DFT results

monoclinic Cs3Sc2As3 (space group #11) by r²SCAN+rVV10 shifted to the HSE06 gap => refractive index at 589 nm (at 41° from a) 2.91, refractive index at 589 nm (at 20° from c) 3.00, refractive index at 589 nm (along b) 3.34
monoclinic MgBe2Se3 (space group #9) by r²SCAN shifted to the HSE06 gap => refractive index at 589 nm (at 15° from c) 2.35, refractive index at 589 nm (along b) 2.35, refractive index at 589 nm (at 33° from a) 2.36
monoclinic Ba2ErPuO6 (space group #12) by r²SCAN shifted to the HSE06 gap => refractive index at 589 nm (at 14° from b) 2.05, refractive index at 589 nm (at 32° from a) 2.05, refractive index at 589 nm (at 7° from c) 2.06
Li3Ni3FeO8 (space group P-1) by r²SCAN+U shifted to the HSE06 gap => refractive index at 589 nm (nearly perpendicular to the ab plane) 2.37, refractive index at 589 nm (at 39° from a) 2.84, refractive index at 589 nm (at 11° from b) 2.90
K2W3O9(TeO3) (space group P21/c) by r²SCAN shifted to the HSE06 gap => refractive index at 589 nm (at 49° from c) 2.11, refractive index at 589 nm (at 19° from a) 2.13, refractive index at 589 nm (along b) 2.14
monoclinic K2Li2ZrSe4 (space group #12) by r²SCAN shifted to the HSE06 gap => refractive index at 589 nm (along b) 2.70, refractive index at 589 nm (at 7° from c) 2.65, refractive index at 589 nm (nearly perpendicular to the bc plane) 2.74
monoclinic Mg2FeTa2O8 (space group #15) by r²SCAN+U shifted to the HSE06 gap => refractive index at 589 nm (along b) 2.04, refractive index at 589 nm (at 36° from a) 2.05, refractive index at 589 nm (at 37° from c) 2.10
triclinic C4H9CaCl2N3O11 (space group #2) by r²SCAN+rVV10 shifted to the HSE06 gap => refractive index at 589 nm (at 27° from a) 1.55, refractive index at 589 nm (at 46° from c) 1.69, refractive index at 589 nm (at 28° from b) 1.80
monoclinic KMgScS3 (space group #11) by r²SCAN+rVV10 shifted to the HSE06 gap => refractive index at 589 nm (at 36° from a) 2.11, refractive index at 589 nm (at 54° from c) 2.26, refractive index at 589 nm (along b) 2.27
monoclinic SrAgF5 (space group #15) by r²SCAN shifted to the HSE06 gap => refractive index at 589 nm (perpendicular to the bc plane) 1.82, refractive index at 589 nm (along b) 2.17, refractive index at 589 nm (along c) 4.62
trigonal Rb3As2Br9 (space group #164) by r²SCAN+rVV10 shifted to the HSE06 gap => refractive index at 589 nm (across c) 2.50, refractive index at 589 nm (along c) 2.54
rhombohedral KPbSCl (space group #160) by r²SCAN+rVV10 shifted to the HSE06 gap => refractive index at 589 nm (across c) 2.35, refractive index at 589 nm (along c) 2.18
SrGeOsO6 (space group C2) by r²SCAN shifted to the HSE06 gap => refractive index at 589 nm (nearly perpendicular to the bc plane) 2.13, refractive index at 589 nm (along b) 2.28, refractive index at 589 nm (at 6° from c) 2.62
orthorhombic La3PS6 (space group #36) by r²SCAN+rVV10 shifted to the HSE06 gap => refractive index at 589 nm (along a) 2.63, refractive index at 589 nm (along b) 2.63, refractive index at 589 nm (along c) 2.59
rhombohedral Cs2K2BeAs2 (space group #166) by r²SCAN+rVV10 shifted to the HSE06 gap => refractive index at 589 nm (across c) 2.42, refractive index at 589 nm (along c) 2.78
orthorhombic ruthenium(IV) bromide (space group #65) by r²SCAN+rVV10 shifted to the HSE06 gap => refractive index at 589 nm (along a) 3.31, refractive index at 589 nm (along b) 2.63, refractive index at 589 nm (along c) 2.70